First-principles data

r2SCAN+rVV10//rev-vdW-DF2 gives Ru(Me-amd)2(CO)2 adsorbed on Ru(10-15) precovered with 5.9 Al per nm² (1.69 nm² cell, Me-amd: N,N'-dimethylacetamidinate) (remark: the same calculation in rev-vdW-DF2 missed its lab check on clean surfaces; an adsorbed state may be short-lived; the clean surface was searched harder than the layer; it binds differently on the clean surface) an E_ads − E_ads(clean surface), positive if weaker of 1.72 eV.